{"formula": "Co2FeSi", "sg": "Fm-3m", "case": "neutral Fe-on-Co antisite, 32-atom cell, from the pure elements", "xc": "DFT (PBEsol)", "formation energy E_f [eV]": -0.22}
{"formula": "GeMgN₂", "sg": "R3m, No. 160", "case": "C_N center (next to 1 Ge), 1 in 32", "xc": "DFT (PBE)", "unit-cell edge length a [Å]": 3.238, "cell length c [Å]": 16.38, "mean nearest-neighbor distance dNN of the dopant site [Å]": 1.845, "per-atom volume change ΔV/V0 [%]": 0.617}